Simulation summary

orthorhombic Ta2NbRu3GeSi2 (Amm2) by optB88-vdW (remark: doubtful: it includes the strain energy of another functional's geometry) → energy relative to the composition-weighted average of Ta3Ru3GeSi2 and Nb3Ru3GeSi2 in their P-62m forms -1.329 meV atom⁻¹
monoclinic Sb2O3 (P21/c) by DFT (PBEsol) → m_e* 0.86 m_0